DFT results

PdCuAuAl [No. 216] by r2SCAN → states at the Fermi level per eV per atom of its element (Pd 4d) 0.23, states at the Fermi level per eV per atom of its element (Cu 3d) 0.11, states at the Fermi level per eV per atom of its element (Au 5d) 0.090, states at the Fermi level per eV per atom of its element (Al 3p) 0.41